Calculated properties

Calculations on the reaction CH3NCH* → CH3N* + CH* on Si-terminated TiSi(210) (axes b < c < a) with rev-vdW-DF2 (remark: this method missed its lab check) yield an activation energy (E_a) relative to the adsorbed reactant state of 0.83 eV. With r2SCAN+rVV10//rev-vdW-DF2, we obtain for the reaction H2* → 2 H* on Si-terminated C54-TiSi2(111) (remark: the same calculation in rev-vdW-DF2 missed its lab check; DFT didn't follow the whole path) an activation energy (E_a) relative to the adsorbed reactant state of 0.14 eV and an E_a,app (from the gas-phase reactant) of 0.10 eV. Calculations on cyclo[C(CH3)(SiCl)CHCHCHCH]* → cyclo[C(CH3)(Si)CHCHCHCH]* + Cl* on Si-terminated PtSi(011) (b < a < c) with RPBE//rev-vdW-DF2 (remark: the surface itself rearranges) yield an activation energy (E_a) relative to the adsorbed reactant state of 0.35 eV. With RPBE//rev-vdW-DF2, we obtain for the reaction Hf(NH)I2* → Hf(NH)I* + I* on Hf/N-terminated HfN(100) (remark: the program warned about an electronic state) an activation energy (E_a) relative to the adsorbed reactant state of 0.31 eV. With r2SCAN+rVV10//rev-vdW-DF2, we obtain for dissociation of adsorbed N2H4 into 2 adsorbed NH2 on the N/Ti-terminated TiN(100) surface (remark: the same calculation in rev-vdW-DF2 missed its lab check) an activation energy (E_a) relative to the adsorbed reactant state of 0.47 eV and an E_a,app (from the gas-phase reactant) of -0.72 eV. With optB88-vdW//rev-vdW-DF2, we obtain for the reaction cyclo[CH(O)CHCHCHCHCH]* → C6H6* + O* on Mo(111) (remark: the same calculation in rev-vdW-DF2 missed its lab check) an activation energy (E_a) relative to the adsorbed reactant state of 0.23 eV. With optB88-vdW//rev-vdW-DF2, we obtain for CH3C(C)CH2* → CH2CC* + CH3* on Al-terminated RuAl(100) (remark: the same calculation in rev-vdW-DF2 missed its lab check; a stray imaginary mode, so a lower structure may lie near) an activation energy (E_a) relative to the adsorbed reactant state of 1.36 eV. With r2SCAN+rVV10//rev-vdW-DF2, we obtain for HCOOH* → HCO* + OH* on CH2CHCH2-precovered Rh(111) (3.0 CH2CHCH2/nm²) (periodic surface cell of 1.01 square nanometres) (remark: the same calculation in rev-vdW-DF2 missed its lab check on clean surfaces' barriers; the slab's lower magnetic state isn't used) an activation energy (E_a) relative to the adsorbed reactant state of 0.15 eV, an E_TS − E(separately adsorbed products) of 0.56 eV and a transition-state destabilisation relative to the clean surface, both energies referenced to the gas (positive = less stable) of -0.11 eV.